{"formula": "GaAl3BAs5", "sg": "R3m", "case": "+1.5% biaxial strain in the (0001) plane, other dimensions held", "xc": "HSE06", "lowest zone-centre optic mode frequency (negative when imaginary) [1/cm]": 51.50}